When an O atom (neighbours Ga at 1.86 Å (which has 4 O), Ga at 1.88 Å (4 O), Zn at 2.08 Å (4 O)) in a-InGaZnO (In:Ga:Zn = 1:2:1) (no defects, quench no. 5, restructured to lower energy, spectral broadening 1 eV, energy calibration based on the experimental peak position of ZnO) is calculated with LAK with a full core hole on r²SCAN geometries (remark: such values missed their lab check; a learned potential made the glass), the onset of the O K-edge absorption (where the cross-section reaches 0.25 Mb) is 532.21 eV, the centroid of the O K-edge absorption (over 528 to 548 eV) is 538.41 eV, the peak energy of the O K-edge absorption (1st of 2 peaks) is 534.7 eV and the peak energy of the O K-edge absorption (2nd of 2 peaks) is 538.2 eV.
When an O atom (neighbours In at 2.05 Å (which has 6 O), In at 2.08 Å (6 O), In at 2.10 Å (6 O)) in amorphous In-Ga-O with In:Ga = 2:1 (quenched structure 2, no defects, broadening of 1 eV, energy axis shifted so the ZnO peak matches experiment) is calculated with r²SCAN with a full core hole (remark: such values missed their lab check; a learned potential made the glass), the onset of the O K-edge absorption (where the cross-section reaches 0.25 Mb) is 531.27 eV, the centroid of the O K-edge absorption (over 528 to 548 eV) is 538.47 eV, the peak energy of the O K-edge absorption (1st of 4 peaks) is 532.6 eV, the peak energy of the O K-edge absorption (2nd of 4 peaks) is 536.4 eV, the peak energy of the O K-edge absorption (3rd of 4 peaks) is 538.2 eV and the peak energy of the O K-edge absorption (4th of 4 peaks) is 545.2 eV.
When a hydroxyl's O at interstitial H (charge +1) in amorphous In-Ga-O with In:Ga = 1:5 is calculated with r²SCAN with a full core hole (remark: such values missed their lab check; a learned potential made the glass; some sites include a lasting rearrangement of the glass), the onset of the O K-edge absorption (where the cross-section reaches 0.25 Mb, with 1 eV broadening, calibrated to ZnO's measured peak, mean over 32 sites) is 533.89 eV, the onset of the O K-edge absorption (where the cross-section reaches 0.25 Mb, with 1 eV broadening, calibrated to ZnO's measured peak, lowest of 32 sites) is 533.21 eV, the onset of the O K-edge absorption (where the cross-section reaches 0.25 Mb, with 1 eV broadening, calibrated to ZnO's measured peak, highest of 32 sites) is 534.88 eV, the scatter (1σ) of the onset of the O K-edge absorption (over 32 sites) is 0.36 eV, the onset of the O K-edge absorption (where the cross-section reaches 0.25 Mb, with 1 eV broadening, calibrated to ZnO's measured peak, mean over the 14 sites where it's bonded to 2 Ga) is 534.10 eV and the onset of the O K-edge absorption (where the cross-section reaches 0.25 Mb, with 1 eV broadening, calibrated to ZnO's measured peak, mean over the 5 sites where it's bonded to 2 In and 1 Ga) is 533.70 eV.
When an O atom (neighbours Ga at 1.81 Å (which has 4 O), Ga at 1.93 Å (5 O), Zn at 1.94 Å (4 O)) in amorphous Ga-Zn-O with Ga:Zn = 1:1 (quenched structure 2, no defects, broadening of 1 eV, energy axis shifted so the ZnO peak matches experiment) is calculated with r²SCAN with a full core hole (remark: such values missed their lab check; a learned potential made the glass), the onset of the O K-edge absorption (where the cross-section reaches 0.25 Mb) is 532.30 eV, the centroid of the O K-edge absorption (over 528 to 548 eV) is 538.80 eV, the peak energy of the O K-edge absorption (1st of 2 peaks) is 534.5 eV and the peak energy of the O K-edge absorption (2nd of 2 peaks) is 537.5 eV.
We ran LAK with a full core hole on r²SCAN geometries on an O atom (neighbours Ga at 1.85 Å (which has 4 O), Ga at 1.85 Å (4 O), Zn at 1.99 Å (5 O)) in amorphous Ga-Zn-O with Ga:Zn = 5:1 (quenched structure 6, no defects, broadening of 1 eV, energy axis shifted so the ZnO peak matches experiment) (remark: such values missed their lab check; a learned potential made the glass) and found that its onset of the O K-edge absorption (where the cross-section reaches 0.25 Mb) is 532.71 eV, its centroid of the O K-edge absorption (over 528 to 548 eV) is 538.80 eV, its peak energy of the O K-edge absorption (1st of 3 peaks) is 534.3 eV, its peak energy of the O K-edge absorption (2nd of 3 peaks) is 538.3 eV and its peak energy of the O K-edge absorption (3rd of 3 peaks) is 544.7 eV.
When an O atom (of a hydroxyl; neighbours Zn at 2.07 Å (which has 4 O), In at 2.27 Å (6 O), In at 2.37 Å (6 O); H at 0.970 Å; 0.97 Å from the defect) at interstitial H (charge +1; as a hydroxyl; nearest metals Zn at 2.4 Å, In at 2.7 Å, In at 2.7 Å, In at 2.8 Å and Zn at 2.9 Å) in a-InGaZnO (In:Ga:Zn = 2:1:2) (1 eV broadening applied, energy calibrant: measured ZnO peak) is calculated with r²SCAN with half a core hole (remark: such values missed their lab check; a learned potential made the glass), the onset of the O K-edge absorption (where the cross-section reaches 0.25 Mb) is 533.69 eV, the centroid of the O K-edge absorption (over 528 to 548 eV) is 539.46 eV, the peak energy of the O K-edge absorption (1st of 2 peaks) is 537.0 eV and the peak energy of the O K-edge absorption (2nd of 2 peaks) is 539.6 eV.
When an O atom (neighbours In at 2.09 Å (which has 5 O), In at 2.14 Å (4 O), In at 2.21 Å (5 O), In at 2.21 Å (6 O)) in InGaZnO4 (amorphous, low density, 5.53 g/cm³) (quenched structure 7, no defects, broadening of 1 eV, energy axis shifted so the ZnO peak matches experiment) is calculated with r²SCAN with half a core hole (remark: such values missed their lab check; a learned potential made the glass), the onset of the O K-edge absorption (where the cross-section reaches 0.25 Mb) is 531.77 eV, the centroid of the O K-edge absorption (over 528 to 548 eV) is 538.49 eV, the peak energy of the O K-edge absorption (1st of 3 peaks) is 534.3 eV, the peak energy of the O K-edge absorption (2nd of 3 peaks) is 537.6 eV and the peak energy of the O K-edge absorption (3rd of 3 peaks) is 540.5 eV.
When an O atom (neighbours Zn at 1.88 Å (which has 3 O), Zn at 1.95 Å (5 O), Zn at 2.03 Å (4 O), In at 2.18 Å (5 O)) in a-InGaZnO (In:Ga:Zn = 5:1:6) (quenched structure 5, no defects, broadening of 1 eV, energy axis shifted so the ZnO peak matches experiment) is calculated with r²SCAN with a full core hole (remark: such values missed their lab check; a learned potential made the glass), the onset of the O K-edge absorption (where the cross-section reaches 0.25 Mb) is 531.57 eV, the centroid of the O K-edge absorption (over 528 to 548 eV) is 538.85 eV, the peak energy of the O K-edge absorption (1st of 5 peaks) is 532.7 eV, the peak energy of the O K-edge absorption (2nd of 5 peaks) is 536.6 eV, the peak energy of the O K-edge absorption (3rd of 5 peaks) is 538.7 eV and the peak energy of the O K-edge absorption (4th of 5 peaks) is 542.7 eV.
When an O atom (neighbours Ga at 1.86 Å (which has 4 O), Zn at 1.99 Å (4 O), In at 2.04 Å (4 O)) in a-InGaZnO (In:Ga:Zn = 3:2:1) (quenched structure 5, no defects, broadening of 1 eV, energy axis shifted so the ZnO peak matches experiment) is calculated with r²SCAN with a full core hole (remark: such values missed their lab check; a learned potential made the glass), the onset of the O K-edge absorption (where the cross-section reaches 0.25 Mb) is 531.16 eV, the centroid of the O K-edge absorption (over 528 to 548 eV) is 538.73 eV, the peak energy of the O K-edge absorption (1st of 4 peaks) is 534.9 eV, the peak energy of the O K-edge absorption (2nd of 4 peaks) is 538.0 eV, the peak energy of the O K-edge absorption (3rd of 4 peaks) is 544.3 eV and the peak energy of the O K-edge absorption (4th of 4 peaks) is 546.7 eV.
When an O atom (neighbours Ga at 1.86 Å (which has 4 O), Zn at 1.88 Å (4 O), Zn at 2.00 Å (4 O)) in amorphous Ga-Zn oxide (Ga:Zn = 1:2) (defect-free, quenched sample 2, 1 eV broadening, energy scale calibrated to ZnO's measured peak) is calculated with LAK with a full core hole on r²SCAN geometries (remark: such values missed their lab check; a learned potential made the glass), the onset of the O K-edge absorption (where the cross-section reaches 0.25 Mb) is 532.00 eV, the centroid of the O K-edge absorption (over 528 to 548 eV) is 538.52 eV, the peak energy of the O K-edge absorption (1st of 2 peaks) is 536.0 eV and the peak energy of the O K-edge absorption (2nd of 2 peaks) is 543.5 eV.
When an O atom (neighbours Zn at 1.93 Å (which has 4 O), Zn at 1.93 Å (4 O), Zn at 1.94 Å (4 O), In at 2.22 Å (6 O)) in amorphous In-Zn-O with In:Zn = 1:2 (quenched structure 3, no defects, broadening of 1 eV, energy axis shifted so the ZnO peak matches experiment) is calculated with r²SCAN with a full core hole (remark: such values missed their lab check; a learned potential made the glass), the onset of the O K-edge absorption (where the cross-section reaches 0.25 Mb) is 532.11 eV, the centroid of the O K-edge absorption (over 528 to 548 eV) is 538.85 eV, the peak energy of the O K-edge absorption (1st of 5 peaks) is 534.2 eV, the peak energy of the O K-edge absorption (2nd of 5 peaks) is 535.8 eV, the peak energy of the O K-edge absorption (3rd of 5 peaks) is 537.6 eV and the peak energy of the O K-edge absorption (4th of 5 peaks) is 539.3 eV.
We ran r²SCAN with half a core hole on a random O atom in a-InGaZnO (In:Ga:Zn = 2:2:1) (non-defective) (remark: such values missed their lab check; a learned potential made the glass) and found that its onset of the O K-edge absorption (where the cross-section reaches 0.25 Mb, with 1 eV broadening, calibrated to ZnO's measured peak, mean over the 4 sites where it's bonded to 3 In and 1 Ga) is 531.67 eV, its onset of the O K-edge absorption (where the cross-section reaches 0.25 Mb, with 1 eV broadening, calibrated to ZnO's measured peak, mean over the 6 sites where it's bonded to 3 In and 1 Zn) is 531.68 eV, its onset of the O K-edge absorption (where the cross-section reaches 0.25 Mb, with 1 eV broadening, calibrated to ZnO's measured peak, mean over the 13 sites where it's bonded to 1 In and 2 Ga) is 532.36 eV, its onset of the O K-edge absorption (where the cross-section reaches 0.25 Mb, with 1 eV broadening, calibrated to ZnO's measured peak, mean over the 3 sites where it's bonded to 1 In, 2 Ga and 1 Zn) is 532.55 eV, its onset of the O K-edge absorption (where the cross-section reaches 0.25 Mb, with 1 eV broadening, calibrated to ZnO's measured peak, mean over the 8 sites where it's bonded to 1 In, 1 Ga and 1 Zn) is 531.71 eV and its onset of the O K-edge absorption (where the cross-section reaches 0.25 Mb, with 1 eV broadening, calibrated to ZnO's measured peak, mean over the 3 sites where it's bonded to 1 In, 1 Ga and 2 Zn) is 532.43 eV.
When an O atom (neighbours Ga at 1.83 Å (which has 4 O), Ga at 1.91 Å (4 O), Zn at 1.93 Å (4 O)) in amorphous Ga-Zn-O with Ga:Zn = 2:1 (quenched structure 2, no defects, broadening of 1 eV, energy axis shifted so the ZnO peak matches experiment) is calculated with r²SCAN with a full core hole (remark: such values missed their lab check; a learned potential made the glass), the onset of the O K-edge absorption (where the cross-section reaches 0.25 Mb) is 532.54 eV, the centroid of the O K-edge absorption (over 528 to 548 eV) is 538.58 eV, the peak energy of the O K-edge absorption (1st of 3 peaks) is 535.2 eV, the peak energy of the O K-edge absorption (2nd of 3 peaks) is 537.9 eV and the peak energy of the O K-edge absorption (3rd of 3 peaks) is 540.5 eV.
When an O atom (neighbours Ga at 1.97 Å (which has 4 O), Ga at 1.98 Å (4 O), Zn at 1.99 Å (4 O), In at 2.31 Å (5 O); 1.99 Å from the defect) at an O vacancy (charge +2; the missing O was bonded to 1 Ga and 3 Zn; nearest metals Zn at 1.7 Å, Zn at 2.4 Å, Ga at 2.4 Å, Zn at 3.0 Å and Ga at 3.3 Å) in a-InGaZnO (In:Ga:Zn = 1:1:2) (1 eV broadening applied, energy calibrant: measured ZnO peak) is calculated with r²SCAN with half a core hole (remark: such values missed their lab check; a learned potential made the glass; includes a lasting rearrangement of the glass), the onset of the O K-edge absorption (where the cross-section reaches 0.25 Mb) is 531.90 eV, the centroid of the O K-edge absorption (over 528 to 548 eV) is 539.03 eV, the peak energy of the O K-edge absorption (1st of 4 peaks) is 534.8 eV, the peak energy of the O K-edge absorption (2nd of 4 peaks) is 538.1 eV, the peak energy of the O K-edge absorption (3rd of 4 peaks) is 541.7 eV and the peak energy of the O K-edge absorption (4th of 4 peaks) is 545.1 eV.
We ran r²SCAN with a full core hole on an O atom (neighbours Ga at 1.85 Å (which has 4 O), In at 2.10 Å (4 O), In at 2.49 Å (6 O)) in a-InGaZnO (In:Ga:Zn = 4:1:1) (quenched structure 7, no defects, broadening of 1 eV, energy axis shifted so the ZnO peak matches experiment) (remark: such values missed their lab check; a learned potential made the glass) and found that its onset of the O K-edge absorption (where the cross-section reaches 0.25 Mb) is 531.52 eV, its centroid of the O K-edge absorption (over 528 to 548 eV) is 538.13 eV, its peak energy of the O K-edge absorption (1st of 4 peaks) is 533.2 eV, its peak energy of the O K-edge absorption (2nd of 4 peaks) is 536.4 eV, its peak energy of the O K-edge absorption (3rd of 4 peaks) is 540.6 eV and its peak energy of the O K-edge absorption (4th of 4 peaks) is 543.8 eV.
We ran LAK with a full core hole on r²SCAN geometries on an O atom (neighbours In at 2.02 Å (which has 4 O), In at 2.08 Å (5 O), In at 2.32 Å (6 O), In at 2.44 Å (6 O); 2.48 Å from the defect) at an O vacancy (charge +2; the missing O was bonded to 3 In; nearest metals In at 2.3 Å, In at 2.3 Å, In at 2.4 Å, Zn at 3.1 Å and In at 3.6 Å) in amorphous In-Zn-O with In:Zn = 2:1 (1 eV broadening applied, energy calibrant: measured ZnO peak) (remark: such values missed their lab check; a learned potential made the glass) and found that its onset of the O K-edge absorption (where the cross-section reaches 0.25 Mb) is 530.43 eV, its centroid of the O K-edge absorption (over 528 to 548 eV) is 538.08 eV, its peak energy of the O K-edge absorption (1st of 3 peaks) is 530.7 eV, its peak energy of the O K-edge absorption (2nd of 3 peaks) is 534.0 eV and its peak energy of the O K-edge absorption (3rd of 3 peaks) is 538.4 eV.